Calculated properties

RuBaAs2 (R-3m, #166) was studied in N12, where its volume equals 21.6 Å³/atom.
VBi2CuO6 (C2/m, #12) (on the lattice of CuBi2MnO6) was studied in DFT (r2SCAN), where its maximum site-projected spin moment equals 0.829 Bohr magnetons.
BaCo2Ge2 (I4/mmm) was studied in MACE-MPA-0 (machine-learned potential) (remark: without LO-TO splitting), where its highest phonon wavenumber at q = 0 (without LO–TO splitting) equals 269 cm-1.
Within DFT (PBEsol), AlGaB2Sb4 (Pmm2, #25) is found to have a frequency of the lowest Γ-point optical mode (negative values denote imaginary frequencies) of 61.15 cm-1.
Within DFT (PBEsol), Al2AgV (P4/mmm, #123) is found to have an incompressibility of 130 GPa.
Within PET-OMat-S (machine-learned potential), ordered CdSe0.125Te0.875 (P-4m2, #115) is found to have a frequency of the lowest Γ-point optical mode (negative values denote imaginary frequencies) of 32.00 cm-1, a direction-averaged lattice contribution to the thermal conductivity at room temperature of 4.065 W/m·K, a lattice thermal conductivity perpendicular to the c axis at room temperature of 3.998 W/m·K, a lattice thermal conductivity κ_L along c at room temperature of 4.199 W/m·K and a direction-averaged lattice contribution to the thermal conductivity at room temperature with every element isotopically pure of 4.117 W/m·K.
fcc Ir (Fm-3m) (-0.8% uniaxial strain along [110]) was studied in PET-MAD-S 1.6 (machine-learned potential), where its energy relative to the unstrained structure equals 1.253 meV atom⁻¹ and its uniaxial stress (+ tensile, − compressive) equals -3.698 GPa.
GaAlBaB2O7 (R3, #146) (+1.2% uniaxial strain along [11-20]) was studied in DFT (PBEsol), where its ⟨ε_∞⟩ equals 2.630 and its n_avg (long-wavelength limit, mean over directions) equals 1.622.